DFT results

(111)-oriented polar orthorhombic HfO2 (space group Pca2_1) between short-circuited (0001)-oriented ruthenium electrodes, 6 cation planes thick, hcp Ru strained to fit the film, abrupt single-domain model, polarization counted from cubic fluorite, with 1/2 O removed and 1/2 F added for each outermost cation at its top interface, at the bottom electrode by LDA on r²SCAN+rVV10 geometries (remark: the same calculation in r2SCAN+rVV10 missed its lab check; includes any change in the interface's bonding) -> change in electron barrier height on polarisation reversal (pointing away from the electrode minus towards it) -0.24 eV
ferroelectric orthorhombic (Pca2_1) Hf0.5Zr0.5O2(001) sandwiched between RhAl(110) electrodes under short-circuit conditions, 8 cation layers thick, ordered alloy, CsCl-type RhAl strained to match the film, abrupt interfaces, single domain, polarization relative to cubic fluorite by PBEsol with a finer k-mesh on r²SCAN+rVV10 geometries (remark: the same calculation in r2SCAN+rVV10 missed its lab check; includes any change in the interface's bonding) -> change in electron barrier height on polarisation reversal (pointing away from the electrode minus towards it) -0.61 eV
(001)-oriented polar orthorhombic Hf0.5Zr0.5O2 (space group Pca2_1) between short-circuited (110)-oriented molybdenum electrodes, 8 cation planes thick, ordered alloy, bcc Mo strained to fit the film, abrupt single-domain model, polarization counted from cubic fluorite, with Al in place of the metal of the electrode's first plane at its top interface, at the bottom electrode by r²SCAN+rVV10 (remark: this method missed its lab check; an electrode reconstructed; includes any change in the interface's bonding) -> change in electron barrier height on polarisation reversal (pointing away from the electrode minus towards it) -0.03 eV, effective screening length λ_eff -0.003 angstrom
(111)-oriented polar orthorhombic Hf0.5Zr0.5O2 (space group Pca2_1) between short-circuited (0001)-oriented ruthenium electrodes, 6 cation planes thick, ordered alloy, hcp Ru strained to fit the film, abrupt single-domain model, polarization counted from cubic fluorite, with V in place of all the outermost cations and 1/2 O added for each outermost cation at its top interface, at the top electrode by spin-polarized r²SCAN+rVV10 on geometries relaxed without spin (remark: the same calculation in r2SCAN+rVV10 missed its lab check; sensitive to spin; includes any change in the interface's bonding) -> change in electron barrier height on polarisation reversal (pointing away from the electrode minus towards it) -0.76 eV
(001)-oriented polar orthorhombic Hf0.5Zr0.5O2 (space group Pca2_1) between short-circuited (110)-oriented tungsten electrodes, 8 cation planes thick, ordered alloy, bcc W strained to fit the film, abrupt single-domain model, polarization counted from cubic fluorite, with Ti in place of all the outermost cations at its top interface, at the top electrode by PBEsol with a finer k-mesh on r²SCAN+rVV10 geometries (remark: the same calculation in r2SCAN+rVV10 missed its lab check; includes any change in the interface's bonding) -> change in electron barrier height on polarisation reversal (pointing away from the electrode minus towards it) -0.33 eV
MFM capacitor at 0 V (ferroelectric: tetragonal P4mm PbZr0.5Ti0.5O3 (001), both electrodes: Ag (001)), 16 cation planes thick, ending in (Zr,Ti)O2 below and PbO above, ordered alloy, fcc Ag strained to fit the film, single domain, at the bottom electrode by LDA on r²SCAN+rVV10 geometries (remark: the same calculation in r2SCAN+rVV10 missed its lab check; sensitive to the k-mesh; an interface reacted; a band edge may be pinned at the Fermi level; includes any change in the interface's bonding) -> change in electron barrier height on polarisation reversal (pointing away from the electrode minus towards it) 1.57 eV
ferroelectric Pca2_1 Hf0.5Zr0.5O2(001) film sandwiched between O-terminated IrO2(100) electrodes under short-circuit conditions, 8 cation planes thick, ordered alloy, rutile IrO2 strained to fit the film, abrupt single-domain model, polarization counted from cubic fluorite, with 1/2 O removed and 1/2 F added for each outermost cation at its top interface, at the bottom electrode by PBEsol on r²SCAN+rVV10 geometries (remark: the same calculation in r2SCAN+rVV10 missed its lab check; an electrode reconstructed; includes any change in the interface's bonding) -> change in electron barrier height on polarisation reversal (pointing away from the electrode minus towards it) 1.92 eV
ferroelectric Pca2_1 Hf0.5Zr0.5O2(001) film sandwiched between Ti-terminated TiN(111) electrodes under short-circuit conditions, 8 cation planes thick, ordered alloy, rock-salt TiN strained to fit the film, single domain, polarization counted from cubic fluorite, with Si in place of all the outermost cations at its top interface, at the top electrode by TASK on r²SCAN+rVV10 geometries (remark: the same calculation in r2SCAN+rVV10 missed its lab check; an interface reacted; includes any change in the interface's bonding) -> change in electron barrier height on polarisation reversal (pointing away from the electrode minus towards it) 1.22 eV
short-circuited IrO2(101)/ZnO(0001)/IrO2(101) capacitor with a wurtzite film and O-terminated electrodes, 8 cation planes thick, rutile IrO2 strained to fit the film, abrupt single-domain model by spin-polarized r²SCAN+rVV10 on geometries relaxed without spin (remark: the same calculation in r2SCAN+rVV10 missed its lab check; sensitive to spin; a band edge is near the Fermi level in r2SCAN+rVV10, so carriers may spill into the film; includes any change in the interface's bonding) -> change in electron barrier height on polarisation reversal (pointing away from the electrode minus towards it) 0.87 eV
(111)-oriented polar orthorhombic ZrO2 (space group Pca2_1) between short-circuited (0001)-oriented rhenium electrodes, abrupt-interface single-domain slab with 6 cation planes, film lattice imposed in plane on hcp Re, zero of polarization at cubic fluorite by PBEsol with a finer k-mesh on r²SCAN+rVV10 geometries (remark: the same calculation in r2SCAN+rVV10 missed its lab check; includes any change in the interface's bonding) -> change in electron barrier height on polarisation reversal (pointing away from the electrode minus towards it) 0.17 eV
short-circuited VN(111)/GaN(0001)/VN(111) capacitor with a wurtzite film and N-terminated electrodes, tFE = 8 cation layers, VN (rock salt) strained to the FE, abrupt interfaces, single domain by spin-polarized r²SCAN+rVV10 on geometries relaxed without spin (remark: the same calculation in r2SCAN+rVV10 missed its lab check; an electrode reconstructed; sensitive to spin; includes any change in the interface's bonding) -> change in electron barrier height on polarisation reversal (pointing away from the electrode minus towards it) -0.23 eV
polar o-phase (Pca21) Hf0.5Zr0.5O2 (111) layer between two grounded Rh (111) contacts, 6 cation planes thick, ordered alloy, fcc Rh strained to fit the film, abrupt single-domain model, polarization counted from cubic fluorite, with 1 O removed for each outermost cation at its top interface, at the bottom electrode by PBEsol with a finer k-mesh on r²SCAN+rVV10 geometries (remark: the same calculation in r2SCAN+rVV10 missed its lab check; includes any change in the interface's bonding) -> change in electron barrier height on polarisation reversal (pointing away from the electrode minus towards it) -0.17 eV
a shorted capacitor of polar (Pca21) ZrO2 (001) between W(110) electrodes, 8 cation planes thick, bcc W strained to fit the film, abrupt single-domain model, polarization counted from cubic fluorite by r²SCAN+rVV10 (remark: this method missed its lab check; includes any change in the interface's bonding) -> change in electron barrier height on polarisation reversal (pointing away from the electrode minus towards it) -0.34 eV, effective screening length λ_eff -0.026 angstrom
a shorted capacitor of wurtzite Ga0.67Sc0.33N (0001) between Ti-ended TiC(111) electrodes, 8 cation planes thick, ordered alloy with zigzag chains of the rarer cation, rock-salt TiC strained to fit the film, single domain by RPBE on r²SCAN+rVV10 geometries (remark: the same calculation in r2SCAN+rVV10 missed its lab check; the electrode is strained by up to 6.3%; an interface reacted; rough, as the potential in the film isn't linear; includes any change in the interface's bonding) -> change in electron barrier height on polarisation reversal (pointing away from the electrode minus towards it) 0.47 eV
ferroelectric Pca2_1 HfO2(001) film sandwiched between N-terminated NbN(111) electrodes under short-circuit conditions, film thickness 8 cation planes, misfit strain taken up by rock-salt NbN, sharp interfaces, no domain walls, P measured from cubic fluorite by PBEsol with a finer k-mesh on r²SCAN+rVV10 geometries (remark: the same calculation in r2SCAN+rVV10 missed its lab check; an electrode reconstructed; includes any change in the interface's bonding) -> change in electron barrier height on polarisation reversal (pointing away from the electrode minus towards it) -1.35 eV
(001)-oriented polar orthorhombic Hf0.5Zr0.5O2 (space group Pca2_1) between short-circuited (111)-oriented iridium electrodes, 8 cation layers, ordered cation arrangement, fcc iridium pseudomorphic to the film, single ferroelectric domain, abrupt junctions, P relative to centrosymmetric cubic fluorite by r²SCAN+rVV10 (remark: this method missed its lab check; the electrode is strained by up to 6.7%; includes any change in the interface's bonding) -> change in electron barrier height on polarisation reversal (pointing away from the electrode minus towards it) -0.45 eV, effective screening length λ_eff -0.034 angstrom
wurtzite ZnO(0001) capacitor with Mo-terminated MoN(0001) electrodes under short-circuit boundary conditions, 8 cation planes thick, NiAs-type MoN strained to fit the film, single domain by LDA on r²SCAN+rVV10 geometries (remark: the same calculation in r2SCAN+rVV10 missed its lab check; an interface reacted; a band edge is near the Fermi level in r2SCAN+rVV10, so carriers may spill into the film; includes any change in the interface's bonding) -> change in electron barrier height on polarisation reversal (pointing away from the electrode minus towards it) 0.25 eV
a shorted capacitor of wurtzite Al0.67Sc0.33N (0001) between Ti-ended TiN(111) electrodes, 8 cation planes thick, ordered alloy with zigzag chains of the rarer cation, rock-salt TiN strained to fit the film, single domain, with Mg in place of all the outermost cations at its top interface, at the bottom electrode by PBEsol on r²SCAN+rVV10 geometries (remark: the same calculation in r2SCAN+rVV10 missed its lab check; the electrode is strained by up to 5.6%; an interface reacted; includes any change in the interface's bonding) -> change in electron barrier height on polarisation reversal (pointing away from the electrode minus towards it) -1.07 eV
MFM capacitor at 0 V (ferroelectric: tetragonal P4mm PbZr0.5Ti0.5O3 (001), both electrodes: Rh (001)), 17 cation planes, PbO-ended, ordered alloy, face-centred cubic Rh adopting the film's in-plane lattice, monodomain by r²SCAN+rVV10 (remark: this method missed its lab check; the electrode is strained by up to 6.0%; an interface reacted; includes any change in the interface's bonding) -> change in electron barrier height on polarisation reversal (pointing away from the electrode minus towards it) -0.08 eV, effective screening length λ_eff -0.004 angstrom
ferroelectric Pca2_1 Hf0.5Zr0.5O2(001) film sandwiched between Ta-terminated TaN(111) electrodes under short-circuit conditions, 8 cation planes thick, ordered alloy, rock-salt TaN strained to fit the film, abrupt single-domain model, polarization counted from cubic fluorite, with 1/2 O removed for each outermost cation at its top interface, at the top electrode by TASK on r²SCAN+rVV10 geometries (remark: the same calculation in r2SCAN+rVV10 missed its lab check; an electrode reconstructed; includes any change in the interface's bonding) -> change in electron barrier height on polarisation reversal (pointing away from the electrode minus towards it) 0.86 eV
short-circuited Pt(111)/wurtzite Al0.67Sc0.33N(0001)/Pt(111) capacitor, 8 cation planes thick, ordered alloy with zigzag chains of the rarer cation, fcc Pt strained to fit the film, abrupt single-domain model, with Ru in place of the metal of the electrode's first plane at its top interface, at the top electrode by PBEsol with a finer k-mesh on r²SCAN+rVV10 geometries (remark: the same calculation in r2SCAN+rVV10 missed its lab check; an electrode reconstructed; includes any change in the interface's bonding) -> change in electron barrier height on polarisation reversal (pointing away from the electrode minus towards it) -0.21 eV
a shorted capacitor of polar (Pca21) Hf0.5Zr0.5O2 (001) between Pd(111) electrodes, 8 cation planes thick, ordered alloy, fcc Pd strained to fit the film, abrupt single-domain model, polarization counted from cubic fluorite by PBEsol with a finer k-mesh on r²SCAN+rVV10 geometries (remark: the same calculation in r2SCAN+rVV10 missed its lab check; the electrode is strained by up to 5.4%; includes any change in the interface's bonding) -> change in electron barrier height on polarisation reversal (pointing away from the electrode minus towards it) -0.64 eV
a shorted capacitor of polar (Pca21) HfO2 (001) between Mo(110) electrodes, 8 cation planes thick, bcc Mo strained to fit the film, abrupt single-domain model, polarization counted from cubic fluorite, with 1/2 O added and 1/2 H added for each outermost cation at its top interface, at the bottom electrode by LDA on r²SCAN+rVV10 geometries (remark: the same calculation in r2SCAN+rVV10 missed its lab check; includes any change in the interface's bonding) -> change in electron barrier height on polarisation reversal (pointing away from the electrode minus towards it) -0.48 eV
ferroelectric Pca2_1 Hf0.5Zr0.5O2(001) film sandwiched between O-terminated RuO2(100) electrodes under short-circuit conditions, 8 cation planes thick, ordered alloy, rutile RuO2 strained to fit the film, abrupt single-domain model, polarization counted from cubic fluorite, with 1/2 O added for each outermost cation at its top interface, at the bottom electrode by TASK on r²SCAN+rVV10 geometries (remark: the same calculation in r2SCAN+rVV10 missed its lab check; sensitive to spin; includes any change in the interface's bonding) -> change in electron barrier height on polarisation reversal (pointing away from the electrode minus towards it) 1.56 eV
(001)-oriented polar orthorhombic ZrO2 (space group Pca2_1) between short-circuited (111)-oriented platinum electrodes, thickness 8 cation planes, fcc-Pt strained in plane to the ferroelectric, atomically sharp interfaces, monodomain, polarization with respect to the cubic fluorite phase by PBEsol with a finer k-mesh on r²SCAN+rVV10 geometries (remark: the same calculation in r2SCAN+rVV10 missed its lab check; the electrode is strained by up to 5.3%; an electrode reconstructed; includes any change in the interface's bonding) -> change in electron barrier height on polarisation reversal (pointing away from the electrode minus towards it) -0.40 eV
(001)-oriented polar orthorhombic ZrO2 (space group Pca2_1) between short-circuited (0001)-oriented titanium electrodes, abrupt-interface single-domain slab with 8 cation planes, film lattice imposed in plane on hcp Ti, zero of polarization at cubic fluorite by r²SCAN+rVV10 (remark: this method missed its lab check; includes any change in the interface's bonding) -> change in electron barrier height on polarisation reversal (pointing away from the electrode minus towards it) 0.33 eV, effective screening length λ_eff 0.029 angstrom
a shorted capacitor of wurtzite Al0.67Sc0.33N (0001) between Mo(110) electrodes, 8 cation planes thick, ordered alloy with zigzag chains of the rarer cation, bcc Mo strained to fit the film, abrupt single-domain model, with Ta in place of the metal of the electrode's first plane at its top interface, at the top electrode by LDA on r²SCAN+rVV10 geometries (remark: the same calculation in r2SCAN+rVV10 missed its lab check; includes any change in the interface's bonding) -> change in electron barrier height on polarisation reversal (pointing away from the electrode minus towards it) -0.59 eV
wurtzite ZnO(0001) thin film sandwiched between MoSi2(110) electrodes under short-circuit conditions, N = 8 cation planes, tetragonal MoSi2 strained to the film's in-plane lattice constants, abrupt interfaces, single-domain polarization by LDA on r²SCAN+rVV10 geometries (remark: the same calculation in r2SCAN+rVV10 missed its lab check; the electrode is strained by up to 5.6%; carriers spilled into the film in r2SCAN+rVV10, so barriers and fields reflect a pinned band edge, not the interface; includes any change in the interface's bonding) -> change in electron barrier height on polarisation reversal (pointing away from the electrode minus towards it) -0.69 eV
shorted capacitor of wurtzite AlN (0001) on Pt(111) and under Ti-ended TiN(111), 8 cation planes thick, fcc Pt and rock-salt TiN strained to fit the film, abrupt single-domain model, at the bottom electrode by r²SCAN+rVV10 (remark: this method missed its lab check; an electrode reconstructed; includes any change in the interface's bonding) -> change in electron barrier height on polarisation reversal (pointing away from the electrode minus towards it) -0.04 eV, effective screening length λ_eff -0.001 angstrom
MFM capacitor at 0 V (ferroelectric: tetragonal P4mm PbZr0.5Ti0.5O3 (001), both electrodes: Al (001)), 16 cation planes thick, ending in (Zr,Ti)O2 below and PbO above, ordered alloy, fcc Al strained to fit the film, abrupt single-domain model, at the top electrode by PBEsol on r²SCAN+rVV10 geometries (remark: the same calculation in r2SCAN+rVV10 missed its lab check; an electrode reconstructed; carriers spilled into the film in r2SCAN+rVV10, so barriers and fields reflect a pinned band edge, not the interface; includes any change in the interface's bonding) -> change in electron barrier height on polarisation reversal (pointing away from the electrode minus towards it) 0.35 eV
short-circuited W(110)/wurtzite Al0.67Sc0.33N(0001)/W(110) capacitor, 10-cation-plane alloy film, zigzag-chain minority-cation order, W (bcc) strained to match, abrupt contacts, single-domain state by LDA on r²SCAN+rVV10 geometries (remark: the same calculation in r2SCAN+rVV10 missed its lab check; includes any change in the interface's bonding) -> change in electron barrier height on polarisation reversal (pointing away from the electrode minus towards it) -0.46 eV
a shorted capacitor of polar (Pca21) ZrO2 (001) between Mo(110) electrodes, 8 cation planes thick, bcc Mo strained to fit the film, abrupt single-domain model, polarization counted from cubic fluorite, with 1/2 O removed and 1/2 N added for each outermost cation at its top interface, at the top electrode by r²SCAN+rVV10 (remark: this method missed its lab check; includes any change in the interface's bonding) -> change in electron barrier height on polarisation reversal (pointing away from the electrode minus towards it) 0.68 eV, effective screening length λ_eff 0.061 angstrom